Zn8SnGe3O16 (Cm) by DFT (r2SCAN) -> ΔE_mix vs. Imma Zn2GeO4 and Imma Zn2SnO4 1.445 meV per atom
Sn3Zn8GeO16 (Cm) by r2SCAN+D3(BJ) -> ΔE_mix vs. Imma Zn2GeO4 and Imma Zn2SnO4 0.945 meV per atom